Calculated properties

| crystal | space group | theory | formation energy per atom [eV per atom] |
|---|---|---|---|
| Bi4O3(BO3)2 | P21/c | r2SCAN+rVV10 | -1.82 |
| Mg₁₆B₁₄₄PN₁₅ | R3m | r2SCAN meta-GGA | -0.41 |